ordered Zr0.5Ti0.5N (Cmmm, no. 65), -1% (010) biaxial strain
functional: r2SCAN meta-GGA
average DOS within approximately ±0.4 eV of the Fermi level: 0.374 states/eV per atom
elastic strain energy: 3.985 meV atom⁻¹
half-trace of the in-plane stress tensor (compression negative): -5.550 GPa

Si3C2Ge (Cmc21), at 16 GPa
functional: DFT (PBEsol)
remark: doubtful
average DOS within approximately ±0.4 eV of the Fermi level: 0.212 states/eV per atom

ordered NaMnP0.5As0.5 (P4mm, no. 99), spin-unpolarized
functional: revPBE
average DOS within approximately ±0.4 eV of the Fermi level: 0.913 states/eV per atom

ordered Ta0.5Nb0.5Co2 (P-6m2, no. 187), +1.6% equibiaxial strain in (0001), other strain components zero
functional: DFT (PBE)
average DOS within approximately ±0.4 eV of the Fermi level: 1.510 states/eV per atom
spin polarization near E_F: -11.28 %
highest spin magnetic moment among all atomic sites: 1.046 μB
half-trace of the in-plane stress tensor (compression negative): 7.516 GPa

Si8C5Ge3 (Pm, no. 6), under 10 GPa
functional: RPBE
average DOS within approximately ±0.4 eV of the Fermi level: 0.180 states/eV per atom

TaMo3S8 (P-6m2, no. 187)
functional: PBE+D3(BJ)
average DOS within approximately ±0.4 eV of the Fermi level: 0.174 states/eV per atom

ZnTe (Cmcm)
functional: DFT (PBEsol)
remark: doubtful
average DOS within approximately ±0.4 eV of the Fermi level: 0.287 states/eV per atom

HfCr2Ta3N6 (Pmm2, no. 25), with the lattice vectors of HfTi2Ta3N6
functional: DFT (PBE)
average DOS within approximately ±0.4 eV of the Fermi level: 0.415 states/eV per atom
spin polarization near E_F: 8.80 %
highest spin magnetic moment among all atomic sites: 2.418 μB

CuInI4 (P-3m1, no. 164), +1.2% (0001) biaxial strain
functional: PBE+D3(BJ)
average DOS within approximately ±0.4 eV of the Fermi level: 0.807 states/eV per atom
elastic strain energy: 1.263 meV atom⁻¹
half-trace of the in-plane stress tensor (compression negative): 0.563 GPa

Magnéli phase V5O9 (P-1, no. 2), +2.4% equibiaxial strain in (001), other strain components zero
functional: DFT (PBEsol)
average DOS within approximately ±0.4 eV of the Fermi level: 0.555 states/eV per atom
spin polarization near E_F: 85.50 %
highest spin magnetic moment among all atomic sites: 1.256 μB
elastic strain energy: 16.54 meV atom⁻¹
half-trace of the in-plane stress tensor (compression negative): 10.79 GPa

ordered Hf0.5Zr0.5N (P4mm, no. 99), -1% (001) biaxial strain
functional: DFT (PBEsol)
average DOS within approximately ±0.4 eV of the Fermi level: 0.298 states/eV per atom
half-trace of the in-plane stress tensor (compression negative): -7.483 GPa

LaIr3 (R-3m, no. 166), +1.6% equibiaxial strain in (0001), other strain components zero
functional: DFT (PBE)
remark: doubtful: the average over energy may be far from the value at the Fermi level itself, and can even change the other way
average DOS within approximately ±0.4 eV of the Fermi level: 0.878 states/eV per atom

Ru3RhCo2Al6 (Cmmm, no. 65), +0.8% (001) biaxial strain
functional: r²SCAN+rVV10
average DOS within approximately ±0.4 eV of the Fermi level: 0.527 states/eV per atom

ordered NbTi3Si3.5Ge0.5 (Pmmm, no. 47)
functional: optB88-vdW
average DOS within approximately ±0.4 eV of the Fermi level: 0.615 states/eV per atom

Co6HfZr2Si6 (C2/m, no. 12), +0.75% [100] uniaxial strain
functional: DFT (PBE)
average DOS within approximately ±0.4 eV of the Fermi level: 0.585 states/eV per atom
elastic strain energy: 0.597 meV atom⁻¹
uniaxial stress (tension positive): 1.970 GPa

Hf2Ti3NbN6 (C2/m), +1% biaxial strain in the (001) plane
functional: r2SCAN meta-GGA
average DOS within approximately ±0.4 eV of the Fermi level: 0.414 states/eV per atom
elastic strain energy: 3.776 meV atom⁻¹
half-trace of the in-plane stress tensor (compression negative): 5.992 GPa

CuAl5 (P-3m1, no. 164), -3% [0001] uniaxial strain
functional: r2SCAN meta-GGA
average DOS within approximately ±0.4 eV of the Fermi level: 0.332 states/eV per atom
elastic strain energy: 4.255 meV atom⁻¹
uniaxial stress (tension positive): -1.919 GPa

CsFeSe2 (Immm), spins ferromagnetic
functional: DFT (PBE)
average DOS within approximately ±0.4 eV of the Fermi level: 0.548 states/eV per atom
spin polarization near E_F: 51.00 %
highest spin magnetic moment among all atomic sites: 2.474 μB

Nb4CoS8 (P6_3/mmc, no. 194)
functional: DFT (PBEsol)
average DOS within approximately ±0.4 eV of the Fermi level: 0.448 states/eV per atom

KBa2Bi3O9 (P-3m1, no. 164)
functional: WC
average DOS within approximately ±0.4 eV of the Fermi level: 0.111 states/eV per atom

BiO2 (P4_2/mnm, no. 136), initial structure: Imma
functional: DFT (PBEsol)
average DOS within approximately ±0.4 eV of the Fermi level: 0.362 states/eV per atom
total energy relative to the CaF₂-type structure: -51.75 meV atom⁻¹

Ir3AgCu4Al8 (Cm, no. 8), +1% (100) biaxial strain
functional: DFT (PBE)
average DOS within approximately ±0.4 eV of the Fermi level: 0.317 states/eV per atom
elastic strain energy: 2.260 meV atom⁻¹
half-trace of the in-plane stress tensor (compression negative): 2.375 GPa

Pd5NiTe6 (P-3m1), -0.75% uniaxial strain along [0001]
functional: MS2
average DOS within approximately ±0.4 eV of the Fermi level: 0.559 states/eV per atom

HfMoCN (Pm, no. 6), +1.5% (001) biaxial strain
functional: LAK
average DOS within approximately ±0.4 eV of the Fermi level: 0.323 states/eV per atom